Compound  Method  Lattice parameter along the a axis [Å]  c lattice constant [Å]  Theoretical density [g/cm3]  Mean nearest-neighbor separation [Å]  Shortest nearest-neighbor distance [Å]  expt.
MAX-phase V₂GaC  r²SCAN  2.917  12.79  6.471  2.180  2.010  a = 2.93, c = 12.84 Å (MAX phase), density = 6.39 g/cm³ (theoretical density from lattice parameters)